According to PBEsol, Hf3Rh2PtAl3 [P-62m] has a cell volume per atom of 16.9 Å^3/atom.
According to CHGNet 0.3.0+D3(BJ) (machine-learned potential), ordered Mg₀.₂₅Hg₀.₂₅Zn₀.₅Te [Amm2, #38] (ε_biax = +1% in the (010) plane) has a cell volume per atom of 31.0 Å^3/atom.